r2SCAN predicts that ReCoB (Pnma) (remark: not checked against measurements; the lattice has imaginary phonons at 295 K in one or more functionals) has a Fermi surface area summed over both spins of 22.6 Å⁻², a mean Fermi velocity of 2.43 ×10⁵ m/s and a density of states at the Fermi level of 0.617 states/(eV atom).